Calculated properties

Q: What does PBE0-D3(BJ)//ωB97X-D3(BJ) give for the gas-phase dissociation P(vinyl)2 → P(vinyl) + C2H3 (remark: not checked against measurements)?
A: The BDE at 0 K is 3.27 eV.

Task: estimate the r²SCAN-D4//ωB97X-D3(BJ) result for the gas-phase dissociation MoCpH(CO) → MoCpH + CO (remark: not checked against measurements; a ground state's spin is unsure).
Answer: BDE at 0 K 2.09 eV

Q: What does B2GP-PLYP-D3(BJ)//ωB97X-D3(BJ) give for the gas-phase dissociation MgClBr → MgBr + Cl (remark: not checked against measurements)?
A: The BDE at 0 K is 4.62 eV.

Q: What does r²SCAN-D4//ωB97X-D3(BJ) give for the gas-phase dissociation LaCp2 → LaCp + Cp (remark: not checked against measurements; a ground state's spin is unsure)?
A: The BDE at 0 K is 4.06 eV.

Task: estimate the ωB97M-V//ωB97X-D3(BJ) result for the gas-phase dissociation TiMeCl3 → TiMeCl2 + Cl (remark: not checked against measurements).
Answer: BDE at 0 K 4.03 eV

Q: What does r²SCAN-D4//ωB97X-D3(BJ) give for the gas-phase dissociation SiFClBr2 → SiFBr2 + Cl (remark: not checked against measurements)?
A: The BDE at 0 K is 4.56 eV.

Q: What does PBE0-D3(BJ)//ωB97X-D3(BJ) give for the gas-phase dissociation YHEt2 → YHEt + C2H5 (remark: not checked against measurements)?
A: The BDE at 0 K is 2.71 eV.

Q: What does PBE0-D3(BJ)//ωB97X-D3(BJ) give for the gas-phase dissociation Ni(PMe3) → Ni + PMe3 (remark: not checked against measurements; the double hybrid and the other functionals disagree; a ground state's spin is unsure)?
A: The BDE at 0 K is 1.06 eV.